With r2SCAN, we obtain for MnNi3CuIn [No. 160] a magnetic moment per atom of 0.8 μB/atom.

Calculations on IrGe4 [No. 152] with r2SCAN yield a magnetic moment per atom of 0.0 μB/atom.

With r2SCAN+U, we obtain for MnAlOF5 [Pc] a magnetic moment per atom of 0.0 μB/atom.

With r2SCAN+U, we obtain for Th3As4 [I-43d] a magnetic moment per atom of 0.0 μB/atom.